DFT results

1. Cu$_{3}$ScAl$_{4}$O$_{12}$ (Im$\bar{3}$), compare: mixture: DFT (PBEsol) volume in PBEsol 8.80 Å³ per atom, formation energy in PBEsol -2.164 eV per atom
2. rubidium tetrachloroplatinate (P4/mmm), compare: mixture: DFT (PBEsol) volume in PBEsol 31.65 Å³ per atom, formation energy in PBEsol -1.400 eV per atom